amorphous oxide of Ga and Zn in the atomic ratio 2:1, nearest metal to an H on metal at interstitial H (charge -1) by LAK on r2SCAN geometries (remark: such values missed their lab check; a learned potential made the glass; most sites include a lasting rearrangement of the glass; most sites probably have a lower form) => absolute ⁷¹Ga C_Q (mean of 4 sites where that metal is Ga) 15.5 MHz, minimum magnitude of C_Q(⁷¹Ga) over 4 such Ga sites 9.6 MHz, ⁷¹Ga nuclear quadrupole coupling constant C_Q (largest absolute value, 4 sites with Ga in that position) 27.0 MHz, 1σ spread in the absolute ⁷¹Ga quadrupole coupling constant C_Q across 4 sites where the atom is Ga 7.8 MHz
amorphous In-Ga oxide (In:Ga = 3:1), nearest metal to an H on metal at an O vacancy holding one H (charge +1) by HSE06 on r2SCAN geometries (remark: such values missed their lab check; a learned potential made the glass) => absolute ⁷¹Ga C_Q (mean of 7 sites where that metal is Ga) 15.6 MHz, minimum magnitude of C_Q(⁷¹Ga) over 7 such Ga sites 8.2 MHz, ⁷¹Ga nuclear quadrupole coupling constant C_Q (largest absolute value, 7 sites with Ga in that position) 22.5 MHz, 1σ spread in the absolute ⁷¹Ga quadrupole coupling constant C_Q across 7 sites where the atom is Ga 5.2 MHz